r2SCAN run on MgZn3Ge4O12 (C2) (remark: doubtful: it includes the strain energy of another functional's geometry) finished: mixing energy relative to MgGeO3 and ZnGeO3 in the C2/c structure = -1.625 meV/atom